Calculated properties

Crystal & Symmetry & System & Functional & Remark & Surface energy σ [J/m2] \\
\hline
Al2 As1 P1(11-20) surface & P3m1 & t$_{film}$ = 7.8 Å & SevenNet-0+D3(BJ) (machine-learned potential) & - & 0.9 \\
Sc2In2AlN5 & C2/m & (100) surface, 4.6 Å film & DFT-PBEsol & - & 2.5 \\
zirconium titanium nitride ZrTiN$_{2}$ & P-6m2 & (11-20) facet, t$_{film}$ = 6.2 Å & DFT (LDA) & doubtful: it includes the strain energy of another functional's geometry & 2.8 \\
CaZrNP & R3m & (11-20) surface, 3.5 Å film & BLYP & doubtful: it includes the strain energy of another functional's geometry & 0.5 \\
FeB-type ZrGe(010) surface & - & t$_{film}$ = 7.9 Å & DFT-PBE & - & 1.5 \\
M-YNbO$_{4}$(010) surface & - & t$_{film}$ = 11.1 Å & DFT-PBE & - & 1.0 \\
hafnium zirconium titanium nitride HfZrTiN$_{3}$ & Imm2 & (010) facet, t$_{film}$ = 6.7 Å & PET-MAD-S 1.6 (machine-learned potential) & - & 1.4 \\
Ga1 Se1 Te1 Tl1(100) surface & P4/mbm & t$_{film}$ = 8.5 Å & PET-OMat-S (machine-learned potential) & - & 0.1 \\
AuSe & C2/m & (010) surface, 3.7 Å film & revPBE & doubtful: it includes the strain energy of another functional's geometry & 0.7 \\
Ca$_{2}$Au$_{2}$Pb intermetallic & P4/mbm & (100) facet, t$_{film}$ = 11.7 Å & PET-OMAD-S (machine-learned potential) & - & 0.8 \\
HfTiO4 & P-421m & (100) surface, 7.1 Å film & PET-OMat-S (machine-learned potential) & - & 1.0 \\
In4 N1 P3(11-20) surface & R3m & t$_{film}$ = 10.2 Å & DFT-r2SCAN & doubtful: it includes the strain energy of another functional's geometry & 0.6 \\
titanium cobalt gold germanide Ti$_{2}$CoAuGe$_{2}$ & Pmn2$_{1}$ & (100) facet, t$_{film}$ = 7.6 Å & DFT-PBE & doubtful: it includes the strain energy of another functional's geometry & 1.3 \\
scandium aluminum nitride ScAlN$_{2}$ & P3m1 & (11-20) facet, t$_{film}$ = 8.3 Å & DFT-PBE & - & 1.4 \\
cobalt indium antimonide Co$_{2}$InSb & P2$_{1}$ & (100) facet, t$_{film}$ = 14.8 Å & PET-OMat-S (machine-learned potential) & - & 0.9 \\
sodium strontium arsenide NaSrAs & P-62m & (10-10) facet, t$_{film}$ = 20.2 Å & DFT-PBEsol & - & 0.7 \\